{"compound": "ordered CaIn0.5Ga0.5(111) surface", "space_group": "No. 225", "method": "DFT (PBEsol)", "remark": "perhaps lowered by a distortion", "surface formation energy [J m⁻²]": 0.81}
{"compound": "PaSn4(231) surface", "space_group": "No. 87", "method": "r2SCAN meta-GGA", "surface formation energy [J m⁻²]": 0.74}
{"compound": "ZnZr4N6(111) surface", "space_group": "No. 12", "method": "DFT (PBEsol)", "surface formation energy [J m⁻²]": 1.29}
{"compound": "KNaGa2BiSb7(001) surface", "space_group": "No. 31", "method": "r2SCAN+rVV10", "remark": "may be polar", "surface formation energy [J m⁻²]": 0.54}
{"compound": "Ag2Au3", "space_group": "P4/m", "system": "(001) surface", "method": "r2SCAN meta-GGA", "surface formation energy [J m⁻²]": 1.06}
{"compound": "Rb2CdGeTe4(001) surface", "space_group": "No. 70", "method": "r2SCAN+rVV10", "surface formation energy [J m⁻²]": 0.21}
{"compound": "Fe2CoRh(111) surface", "space_group": "No. 225", "method": "r2SCAN meta-GGA", "surface formation energy [J m⁻²]": 2.55}
{"compound": "NaIrSe2(0001) surface", "space_group": "No. 166", "method": "r2SCAN+rVV10", "surface formation energy [J m⁻²]": 0.66}
{"compound": "MgRuN2(110) surface", "space_group": "No. 33", "method": "r2SCAN meta-GGA", "surface formation energy [J m⁻²]": 1.06}
{"compound": "ordered Sn0.5Ge0.5Te(01-15) surface", "space_group": "No. 160", "method": "r2SCAN meta-GGA", "surface formation energy [J m⁻²]": 0.21}
{"compound": "AuGa(210) surface", "space_group": "No. 62", "method": "r2SCAN+rVV10", "surface formation energy [J m⁻²]": 1.10}
{"compound": "MgHgSi2As4", "space_group": "I-4", "system": "(110) surface", "method": "r2SCAN meta-GGA", "surface formation energy [J m⁻²]": 0.63}
{"compound": "VTcN4H4", "space_group": "Pmma", "system": "(100) surface", "method": "r2SCAN meta-GGA", "surface formation energy [J m⁻²]": 0.06}
{"compound": "orthorhombic dicalcium silicide(001) surface", "space_group": "No. 62", "method": "r2SCAN meta-GGA", "surface formation energy [J m⁻²]": 0.74}
{"compound": "beta-silver orthovanadate(101) surface", "method": "r2SCAN meta-GGA", "surface formation energy [J m⁻²]": 0.45}
{"compound": "Ta2CuZn3(10-10) surface", "space_group": "No. 194", "system": "another cut", "method": "r2SCAN meta-GGA", "surface formation energy [J m⁻²]": 2.12}
{"compound": "Sc2SnTe4", "space_group": "Pnma", "system": "(001) surface", "method": "r2SCAN meta-GGA", "surface formation energy [J m⁻²]": 0.38}
{"compound": "Co2Al4O9(10-14) surface", "space_group": "No. 165", "system": "no spin", "method": "r2SCAN meta-GGA", "surface formation energy [J m⁻²]": 2.59}
{"compound": "hexagonal zinc indium sulfide(0001) surface", "space_group": "No. 164", "method": "r2SCAN+rVV10", "surface formation energy [J m⁻²]": 0.13}
{"compound": "Sc9Ti4N14(2-12) surface", "space_group": "No. 2", "method": "r2SCAN meta-GGA", "surface formation energy [J m⁻²]": 1.28}
{"compound": "Rb3ReO5", "space_group": "P-421m", "system": "(101) surface", "method": "r2SCAN meta-GGA", "surface formation energy [J m⁻²]": 0.31}
{"compound": "Be6SnTe8(103) surface", "space_group": "No. 111", "method": "r2SCAN+rVV10", "remark": "may be polar", "surface formation energy [J m⁻²]": 0.59}
{"compound": "CaSn5(0001) surface", "space_group": "No. 164", "method": "r2SCAN meta-GGA", "surface formation energy [J m⁻²]": 0.41}
{"compound": "Cd7In6Si4As16(310) surface", "space_group": "No. 217", "method": "r2SCAN+rVV10", "remark": "perhaps lowered by a distortion", "surface formation energy [J m⁻²]": 0.70}
{"compound": "GaZr2NbO8(001) surface", "space_group": "No. 121", "method": "r2SCAN meta-GGA", "surface formation energy [J m⁻²]": 1.08}
{"compound": "NaTh2Si6N11", "space_group": "P4bm", "system": "(110) surface", "method": "r2SCAN meta-GGA", "surface formation energy [J m⁻²]": 1.78}
{"compound": "Pd4ZnAl3(104) surface", "space_group": "No. 123", "method": "r2SCAN meta-GGA", "surface formation energy [J m⁻²]": 1.35}
{"compound": "tetragonal cadmium diphosphide(110) surface", "method": "r2SCAN meta-GGA", "surface formation energy [J m⁻²]": 0.66}
{"compound": "TaIr(102) surface", "space_group": "No. 51", "method": "r2SCAN meta-GGA", "surface formation energy [J m⁻²]": 2.72}
{"compound": "lithium sulfide(11-26) surface", "space_group": "No. 194", "method": "r2SCAN+D4", "surface formation energy [J m⁻²]": 0.09}
{"compound": "Ta3Cu", "space_group": "Pm-3n", "system": "(211) surface", "method": "r2SCAN meta-GGA", "surface formation energy [J m⁻²]": 2.35}
{"compound": "CoScTe(100) surface", "space_group": "No. 216", "system": "no spin", "method": "r2SCAN meta-GGA", "surface formation energy [J m⁻²]": 1.47}